1. Ba2RhAg2 (C2/m): DFT-r2SCAN shear modulus μ 11.9 GPa, elastic modulus 31.9 GPa, negative ratio of transverse to axial strain 0.34, ρ_calc 6.73 g/cm3, bulk modulus of elasticity 32.2 GPa, elastic anisotropy (universal index) 0.45
2. MnCo5 (Cmmm): DFT-r2SCAN compression modulus 179 GPa
3. ZrFe4Ge6 (I-42m): DFT-r2SCAN shear modulus μ 88.9 GPa, elastic modulus 214 GPa, negative ratio of transverse to axial strain 0.21, ρ_calc 7.66 g/cm3, bulk modulus of elasticity 121 GPa, elastic anisotropy (universal index) 0.14
4. SrCeAg2Br8 (P-1): r²SCAN+rVV10 energy offset between the first and second valence bands 0.13 eV
5. CaPt12B6 (R-3m): DFT-r2SCAN volume 14.7 A^3/atom
6. K4(H2P2O7)2·H2O (C2/c): DFT-r2SCAN electron occupation of the 2p subshell per oxygen atom 5.0, centre of gravity of the occupied O 2p states with respect to the top of the valence band -2.49 eV
7. Ca2Au4ZnGa3 (P-4m2): DFT-r2SCAN plasma frequency ωp 5.49 eV, Fermi velocity vF (rms) 7.31 ×10⁵ m/s, bulk resistivity × electron mean free path 12.6 ×10⁻¹⁶ Ω m², minimum unscreened plasma frequency 4.06 eV, maximum plasma frequency 6.09 eV, product of resistivity and electron mean free path along the most favourable axis 10.1 ×10⁻¹⁶ Ω m²
8. Sm2Al3Ge4 (Cmce): DFT-r2SCAN samarium 5d density of states at the Fermi energy per eV per samarium atom 0.35, aluminum 3p density of states at the Fermi energy per eV per aluminum atom 0.10, germanium 4s density of states at the Fermi energy per eV per germanium atom 0.034, germanium 4p density of states at the Fermi energy per eV per germanium atom 0.14
9. CsKLi2Te2 (P4mm): r²SCAN+rVV10 mn* parallel to the (001) plane 0.32 mₑ, electron effective mass me* along the c direction 0.27 mₑ
10. HfZr2Pd2 (P4/mbm): DFT-r2SCAN electric field gradient Vzz at Hf 8.70 ×10²¹ V/m², EFG asymmetry (Hf) 0.00, Hf quadrupolar coupling constant CQ (absolute value) 709 MHz, Hf NQR frequency ν_NQR (highest line) 152 MHz, electric field gradient Vzz at Zr 1.69 ×10²¹ V/m², EFG asymmetry (Zr) 0.20
11. SrNb4O8 (Cm): DFT-r2SCAN volume 12.7 A^3/atom
12. Li4PoO5 (P-1): DFT-r2SCAN m*_DOS (electrons) 0.68 mₑ, effective density of states for electrons at T = 300 K 1.4e+19 per cm³, CB1–CB2 separation 1.12 eV, hole mass 3.6 mₑ, valence band DOS mass 6.4 mₑ, valence band effective density of states Nv at 300 K 4e+20 per cm³
13. Y2CoGa (Amm2): DFT-r2SCAN electron occupation of the 4d subshell per yttrium atom 2.1, EF-referenced center of mass of the occupied Y 4d partial DOS -1.59 eV, electron occupation of the 3d subshell per cobalt atom 7.8, EF-referenced center of mass of the occupied Co 3d partial DOS -1.96 eV, electron occupation of the 4s subshell per gallium atom 1.2, EF-referenced center of mass of the occupied Ga 4s partial DOS -6.50 eV
14. YMgRhIr (F-43m): DFT-r2SCAN DOS at EF with SOC 0.47 per eV per atom, binding energy per atom relative to free atoms (SOC included) 4.98 eV/atom
15. Ru2ZnSi2 (P4/mbm): DFT-r2SCAN average Bader volume per Ru atom 16.5 Å³, average Bader volume per Zn atom 12.4 Å³, average Bader volume per Si atom 11.2 Å³
16. La2PtSn3 (Cm): DFT-r2SCAN elastic modulus c44 32.5 GPa, elastic modulus c55 22.2 GPa, elastic modulus c66 31.4 GPa, elastic modulus c15 -8.3 GPa, elastic modulus c25 8.9 GPa, elastic modulus c35 1.4 GPa
17. NaMgAs (P4/nmm): DFT-r2SCAN mh (∥ ab) 0.49 mₑ, hole effective mass along c 2.7 mₑ
18. Na2PbHgBr6 (R3): r²SCAN+rVV10 m*_DOS (electrons) 2.1 mₑ, effective density of states for electrons at T = 300 K 7.7e+19 per cm³, CB1–CB2 separation 2.11 eV, hole mass 1.6 mₑ, valence band DOS mass 3.6 mₑ, valence band effective density of states Nv at 300 K 1.7e+20 per cm³
19. PdCu6Ga (P-6m2): DFT-r2SCAN electron occupation of the 4p subshell per gallium atom 2.8, EF-referenced center of mass of the occupied Ga 4p partial DOS -4.04 eV
20. CaGe7N10 (Pc): DFT-r2SCAN electron occupation of the 4s subshell per germanium atom 0.8, centre of gravity of the occupied Ge 4s states with respect to the top of the valence band -9.93 eV, electron occupation of the 4p subshell per germanium atom 1.2, centre of gravity of the occupied Ge 4p states with respect to the top of the valence band -4.42 eV, electron occupation of the 2p subshell per nitrogen atom 4.4, centre of gravity of the occupied N 2p states with respect to the top of the valence band -2.97 eV
21. LaAgAl3 (Cmcm): DFT-r2SCAN ε2^inter(3 eV) 16, ε2^inter(5 eV) 7.4
22. C14H20Cl2N4O4 (P-1): r²SCAN with spin–orbit coupling valence-band spin splitting Δv 0.00 meV, VB spin-splitting coefficient α 0.00 eV Å, SOC-induced conduction-band spin splitting 0.00 meV, conduction-band spin-splitting coefficient α 0.00 eV Å
23. Cs2LiPuCl6 (Fm-3m): r²SCAN+U calculated direct gap Eg^dir 2.04 eV, calculated energy gap including spin-orbit interaction 1.76 eV
24. Ta4Mo5 (I4/mmm): DFT-r2SCAN CIELAB lightness 80, color coordinate a* 3, CIE b* -1, CIELAB chroma 3